Calculated properties

thallium in P63/mmc, hexagonal was studied in PET-OMAD-S (machine-learned potential), where its min. optical phonon freq. at Γ (imag. as negative) equals 26.09 cm⁻¹.
In experiments on unstrained C (diamond, Fd-3m), the electronic permittivity is 5.76 and the refractive index is 2.419 (visible). In experiments on unstrained C (graphite, P63/mmc), the size of the birefringence is 0.5 (single crystal). Within PBEsol, 4H diamond (carbon) in P63/mmc, hexagonal (under uniaxial strain of +1.6% in the [0001] direction) is found to have a min. optical phonon freq. at Γ (imag. as negative) of 386.6 cm⁻¹, a mean clamped-ion dielectric constant of 5.906, a zero-frequency electronic refractive index (directional average) of 2.430 and an optical birefringence (extraordinary minus ordinary) of 0.087.